Simulation summary

Calculations on a Ga atom (bonded to 4 O at 1.84 to 1.95 Å) in amorphous In-Ga-Zn-O (In:Ga:Zn = 2:3:1) (pristine, quenched model 2) with r2SCAN with semicore states (remark: such values missed their lab check; a learned potential made the glass; the sign means little, as η is near 1) yield a quadrupole coupling C_Q of ⁷¹Ga of 23.1 MHz.

With r2SCAN+rVV10, we obtain for polar orthorhombic (Pca21) HfO2 with Nd on 6.25% of the cation sites and compensating vacancies on 1.56% of the O sites ((001) film at +2% biaxial strain, one quasi-random Hf30Nd2O63 cell) a volume per cation site of 34.64 Å³, a mean polar displacement of the anions from their fluorite sites of 0.253 Å and a mean in-plane stress (positive if tensile) of 8.0 GPa.

With r2SCAN+rVV10//rev-vdW-DF2, we obtain for surface-bound MoO$_2$I on silicon-terminated Mo$_3$Si(110) (remark: the same calculation in rev-vdW-DF2 missed its lab check on binding energies) a harmonic free energy of adsorption at 10 Pa (200 °C) of -3.38 eV, a harmonic free energy of adsorption at 10 Pa (300 °C) of -3.07 eV and a harmonic free energy of adsorption at 10 Pa (400 °C) of -2.76 eV.

With HISS, we obtain for an O-O dimer formed by self-trapped holes (peroxide, defect charge +2) in a-InGaZnO$_4$ at a reduced mass density of 4.75 g/cm³ (within a few Å of a VBM O site, initial bond lengths: O–Zn 1.92 and 1.94 Å, O–In 2.12 Å) (remark: a learned potential made the glass; not checked against measurements, and a related check on crystals missed; a single hole may be bound too weakly; one site in one model; includes a lasting rearrangement of the glass) an effective correlation energy U of -0.67 eV.